Ag$_6$CaSb$_2$ (P4/mmm) was studied in MACE-MPA-0 (machine-learned potential), where its bulk modulus equals 56 GPa.

Within MACE-MPA-0 (machine-learned potential), PtUSb (P6$_3$/mmc) is found to have a bulk modulus of 114 GPa.